First-principles data

Crystal & Space group & Functional & Result \\
\hline
NbRe$_{2}$S$_{3}$Se$_{3}$ & P3m1, #156 & HSE06+D3(BJ) & calculated energy band gap 0.00 eV \\
CoRu6Cu5 & Immm & PET-OMat-S (machine-learned potential) & Voigt–Reuss–Hill shear modulus 62.28 GPa; VRH Young's modulus 169.4 GPa; Poisson's ratio from the Hill-averaged bulk and shear moduli 0.360; polycrystalline longitudinal sound velocity 5.192 km s⁻¹; polycrystalline shear wave velocity 2.427 km s⁻¹; Debye temperature Θ$_{D}$ from the average sound velocity 347.2 K \\